Calculated properties

crystal  symmetry  system  method  remark  result
RhAl$_{2}$Cu$_{2}$ intermetallic  P4/m  -1.5% biaxial strain in the (001) plane, other dimensions held  DFT-PBEsol  -  average distance from each atom to its closest neighbor 2.523 Å; minimum distance from Cu to its nearest neighbors 2.505 Å; maximum first-shell bond length around copper 2.811 Å
CoPd$_{4}$Ni$_{2}$Ag intermetallic  P4mm  on the lattice of CoPd4Ni2Cu  DFT-PBEsol  -  average distance from each atom to its closest neighbor 2.553 Å; average distance from the Ag site to its 12 nearest neighbors 2.743 Å
AgMnS$_{2}$ (silver manganese sulfide)  P6$_{3}$/mmc  on the lattice of AgNiS2  DFT-PBEsol  -  average distance from each atom to its closest neighbor 2.284 Å; average distance from the Mn site to its 6 nearest neighbors 2.276 Å
Cs$_{2}$SCl$_{2}$Br$_{4}$  I4/mmm  on the lattice of Cs2SeCl2Br4  hybrid DFT (HSE06)  -  average distance from each atom to its closest neighbor 2.730 Å; average distance from the S site to its 6 nearest neighbors 2.427 Å
scheelite calcium tungstate  -  +2.25% shear strain between [110] and [001]  DFT (r2SCAN)  -  average distance from each atom to its closest neighbor 1.902 Å; minimum distance from O to its nearest neighbors 1.797 Å; maximum first-shell bond length around oxygen 1.800 Å
CePt$_{4}$In intermetallic  F$\bar{4}$3m  +2% biaxial strain in the (001) plane, other dimensions held  DFT (r2SCAN)  -  average distance from each atom to its closest neighbor 2.862 Å; minimum distance from Ce to its nearest neighbors 3.175 Å; maximum first-shell bond length around cerium 3.344 Å
Sc2Ir11AuIn2  I4/mmm  on the lattice of Sc2Pt11AuIn2  DFT-PBEsol  -  average distance from each atom to its closest neighbor 2.797 Å; average distance from the Ir site to its 12 nearest neighbors 2.816 Å
MnFePt2Ni4  Pmm2  +1.6% biaxial strain in the (001) plane, other dimensions held  DFT-PBEsol  -  average distance from each atom to its closest neighbor 2.547 Å; minimum distance from Ni to its nearest neighbors 2.513 Å; maximum first-shell bond length around nickel 2.678 Å
W$_{3}$Hf$_{2}$Ta$_{3}$C$_{8}$ (tungsten hafnium tantalum carbide)  P2/m  on the lattice of Cr3Hf2Ta3C8  DFT-PBEsol  -  average distance from each atom to its closest neighbor 2.158 Å; average distance from the W site to its 6 nearest neighbors 2.152 Å
RbNaTa2O6  Amm2  -  DFT-PBEsol  doubtful  average distance from each atom to its closest neighbor 2.142 Å
Sr$_{2}$Pt$_{4}$Ga$_{3}$Al intermetallic  P$\bar{4}$m2  +2% uniaxial strain along [001], other dimensions held  DFT (r2SCAN)  -  average distance from each atom to its closest neighbor 2.705 Å; minimum distance from Al to its nearest neighbors 2.564 Å; maximum first-shell bond length around aluminum 2.564 Å
TaNb$_{3}$Co$_{4}$P$_{4}$ (tantalum niobium cobalt phosphide)  Pm  +6.75% shear strain between [100] and [001]  DFT (r2SCAN)  -  average distance from each atom to its closest neighbor 2.325 Å; minimum distance from Nb to its nearest neighbors 2.485 Å; maximum first-shell bond length around niobium 3.029 Å
MgCdHg$_{2}$Se$_{4}$ (magnesium cadmium mercury selenide)  I$\bar{4}$2m  +3% biaxial strain in the (110) plane, other dimensions held  hybrid DFT (HSE06)  -  average distance from each atom to its closest neighbor 2.665 Å; minimum distance from Hg to its nearest neighbors 2.718 Å; maximum first-shell bond length around mercury 2.733 Å
W6Cu7  R-3m  +3% uniaxial strain along [1-100], other dimensions held  DFT (r2SCAN)  -  average distance from each atom to its closest neighbor 2.494 Å; minimum distance from W to its nearest neighbors 2.441 Å; maximum first-shell bond length around tungsten 3.109 Å
CoAuAg$_{4}$Sn$_{6}$ intermetallic  P$\bar{3}$m1  on the lattice of CoAuCu4Sn6  DFT (r2SCAN)  -  average distance from each atom to its closest neighbor 2.604 Å; average distance from the Ag site to its 8 nearest neighbors 2.700 Å
VFe$_{2}$Pt$_{2}$ intermetallic  C2/m  +2% uniaxial strain along [010], other dimensions held  DFT-PBEsol  doubtful  average distance from each atom to its closest neighbor 2.623 Å; minimum distance from Fe to its nearest neighbors 2.623 Å; maximum first-shell bond length around iron 2.721 Å
wurtzite germanium carbide  P6$_{3}$mc  -2.25% biaxial strain in the (0001) plane, other dimensions held  DFT-PBEsol  -  average distance from each atom to its closest neighbor 1.939 Å; minimum distance from C to its nearest neighbors 1.939 Å; maximum first-shell bond length around carbon 1.968 Å
ScIn$_{2}$S$_{4}$ (scandium indium sulfide)  R$\bar{3}$m  on the lattice of ScIn2Se4  r2SCAN+D3(BJ)  -  average distance from each atom to its closest neighbor 2.540 Å; average S-site bond length (first coordination sphere) 2.590 Å
Ti2N2BrI  Pmm2  on the lattice of Hf2N2BrI  rev-vdW-DF2  -  average distance from each atom to its closest neighbor 2.293 Å; average distance from the Ti site to its 4 nearest neighbors 2.065 Å
VCdBr$_{4}$ (vanadium cadmium bromide)  C2/m  spins up-up-down  rVV10  -  average distance from each atom to its closest neighbor 2.689 Å
MnF3  C2/c  spins 90° spiral  DFT-PBEsol  -  average distance from each atom to its closest neighbor 1.910 Å
CsScMnCl$_{6}$ (cesium scandium manganese chloride)  P312  on the lattice of CsScMnBr6  hybrid DFT (HSE06)  -  average distance from each atom to its closest neighbor 2.692 Å; average distance from the Cl site to its 2 nearest neighbors 2.581 Å
AgBi$_{2}$ intermetallic  P$\bar{3}$m1  on the lattice of HgBi2  DFT-PBEsol  -  average distance from each atom to its closest neighbor 2.920 Å; average distance from the Ag site to its 6 nearest neighbors 2.920 Å
Ba$_{4}$Au$_{2}$SbP  P2/m  on the lattice of Ba4Au2AsP  DFT-PBEsol  -  average distance from each atom to its closest neighbor 3.213 Å; average distance from the Sb site to its 6 nearest neighbors 3.302 Å